When a surface Si atom (bonded to 2 Si and Ge, and to Cl of the adsorbate; 0.7 Å below the adsorbate-free surface's top heavy atom) beside intact adsorbed ZrCl4 on pristine Si₀.₅Ge₀.₅(100) with buckled dimers in a p(2×2) arrangement (coverage 0.82 per nm²) is calculated with PBEsol ΔSCF on r²SCAN+rVV10 geometries (remark: its lab check passed, but had no case like this; one random arrangement of the alloy), the core-level Si 2p3/2 binding energy (from the vacuum level of the adsorbate-free surface, calibrated to one measured line) is 104.89 eV and the core-level Si 2p3/2 binding-energy shift (relative to the substrate's own line) is 0.60 eV.
When a surface Si atom (bonded to 3 Si, and to C of the adsorbate; level with the adsorbate-free surface's top heavy atom) beside the adsorbed product of the step Si-H* + CoCp2 → Si-C5H5* + CoH(C5H5) on Si(100)-(2×1) with the dangling bond of every dimer atom saturated by one H (coverage 0.85 per nm²) is calculated with HSE06 ΔSCF on r²SCAN+rVV10 geometries (remark: the product may have lower forms), the core-level Si 2p3/2 binding energy (from the vacuum level of the adsorbate-free surface, calibrated to one measured line) is 104.31 eV and the core-level Si 2p3/2 binding-energy shift (relative to the substrate's own line) is 0.40 eV.
We ran HSE06 ΔSCF on r²SCAN+rVV10 geometries on a surface Si atom (bonded to 3 N, and to O of the adsorbate; 0.3 Å below the adsorbate-free surface's top heavy atom; Si-N 1.61 to 1.80 Å, Si-adsorbate O 1.71 Å) beside intact adsorbed CoCp(CO)2 on beta-Si₃N₄ (0001) (clean surface) (coverage 0.67 per nm²) (remark: its lab check passed, but had no case like this; the surface is metastable, as it has a lower form) and found that its core-level Si 2p3/2 binding energy (from the vacuum level of the adsorbate-free surface, calibrated to one measured line) is 106.81 eV and its core-level Si 2p3/2 binding-energy shift (relative to the substrate's own line) is 0.00 eV.
We ran HSE06 ΔSCF on r²SCAN+rVV10 geometries on a surface Si atom (bonded to 4 O, and to N of the adsorbate; 1.4 Å below the adsorbate-free surface's top heavy atom) beside intact adsorbed ZrCp(NMe2)3 on dried amorphous SiO2, with strained, exposed Si and 1.4 free OH per nm² (coverage 0.69 per nm²) (remark: its lab check passed, but had no case like this; one small patch, and a learned potential made the glass; the surface is metastable, as it has a lower form; partly dissociated, with a bond stretched by over 18%; at best metastable, as a reacted form is lower) and found that its core-level Si 2p3/2 binding energy (from the vacuum level of the adsorbate-free surface, calibrated to one measured line) is 109.02 eV and its core-level Si 2p3/2 binding-energy shift (relative to the substrate's own line) is 0.17 eV.